{"formula": "monoclinic La2Ru2Ir2As3P", "sg": "C2, #5", "xc": "DFT-HSE06", "remark": "doubtful: the cell and its end members may not have kept one structure", "mixing energy relative to LaRuIrAs2 and LaRuIrP2 in the I-4m2 structure [meV per atom]": -2.199}